First-principles data

At the HSE06+D3(BJ) level, SeO2 (P42/mbc) (+0.75% shear strain between [110] and [001]) shows a lowest optical phonon at the zone centre (negative if imaginary) of 45.40 cm⁻¹.
At the HSE06 hybrid DFT level, tetragonal Ti3CuRh2 (P4/mmm, No. 123) shows a lowest optical phonon at the zone centre (negative if imaginary) of 85.80 cm⁻¹.
At the DFT (PBEsol) level, tetragonal Mg2LaZn4 (I4/mmm, No. 139) shows a lowest optical phonon at the zone centre (negative if imaginary) of 60.50 cm⁻¹.
According to DFT (PBEsol), tetragonal CaVPt2Sn (I-4m2, No. 119) has a lowest optical phonon at the zone centre (negative if imaginary) of 81.18 cm⁻¹.
According to MACE-MPA-0 (machine-learned potential), tetragonal Mg3Au2In (P4/mmm, No. 123) has a lowest optical phonon at the zone centre (negative if imaginary) of 47.76 cm⁻¹.
At the r2SCAN meta-GGA level, RhAg4 (I4/m) (+2.4% uniaxial strain along [001]) shows a lowest optical phonon at the zone centre (negative if imaginary) of 106.2 cm⁻¹.
At the HSE06+D3 level, trigonal Hf2PtS6 (P-3m1, No. 164) (uniaxial strain ε = -1% along [11-20]) shows a lowest optical phonon at the zone centre (negative if imaginary) of 16.48 cm⁻¹.
According to MACE-MPA-0 (machine-learned potential), Ge2Si3C2 (R3m) (at 2 GPa) has a lowest optical phonon at the zone centre (negative if imaginary) of 43.72 cm⁻¹.
According to PET-OMAD-S (machine-learned potential), 4H hexagonal Ag (-2% biaxial strain parallel to (0001)) has a lowest optical phonon at the zone centre (negative if imaginary) of 54.05 cm⁻¹.
According to DFT-LDA, tetragonal AgInSe2 (+1.5% biaxial strain parallel to (110)) has a lowest optical phonon at the zone centre (negative if imaginary) of 25.68 cm⁻¹.
According to optB88-vdW, D022 NbAl3 (I4/mmm, No. 139) (-0.8% biaxial strain parallel to (110)) has a lowest optical phonon at the zone centre (negative if imaginary) of 159.9 cm⁻¹.
At the DFT (PBEsol) level, triclinic ordered BaTeSe0.5S0.5 (P1, No. 1) (+2.4% biaxial strain parallel to (001)) shows a lowest optical phonon at the zone centre (negative if imaginary) of 32.21 cm⁻¹.